DFT results

When a surface O atom (bonded to H and Si, and to Nb of the adsorbate; donating an H bond to O; level with the adsorbate-free surface's top heavy atom) beside intact adsorbed Nb(OEt)5 on α-cristobalite SiO2(101) with 4.9 single silanols per nm² (coverage 0.61 per nm²) is calculated with r2SCAN on r2SCAN+rVV10 geometries, the ground-state q_Bader(O) is -1.50 e and the O Bader charge (core-hole state, incl. hole charge) is -1.04 e. We ran r2SCAN on r2SCAN+rVV10 geometries on an O atom (in C9H24HfN3O3; bonded to 2 O, and to Hf of the surface) of the adsorbed product of the step O-Hf(NEtMe)3* + O3 → O-Hf(NEtMe)2(NMeCHMe-OOOH)* (earlier: Hf(NEtMe)4 binds at O-H and loses NEtMe as HNEtMe) on hydroxylated (-111) surface of monoclinic HfO2 with 2.3 terminal and 2.3 bridging OH groups per nm² (coverage 0.76 per nm²) (remark: the product may have lower forms) and found that its ground-state q_Bader(O) is -0.16 e. We ran r2SCAN on the Ga_Al–V_Al center in alpha-alumina (space group R-3c) (charge -3) and found that its Bader charge on a single O atom at 3.8 Å from the defect centre is -1.58 e, its Bader charge on a single O atom at 4.1 Å from the defect centre is -1.65 e, its Bader charge on a single O atom at 4.3 Å from the defect centre is -1.65 e, its average net Bader charge of 2 oxygen atoms at a distance of 4.5 Å from the defect centre is -1.62 e and its Bader charge on a single Al atom at 5.0 Å from the defect centre is 2.53 e.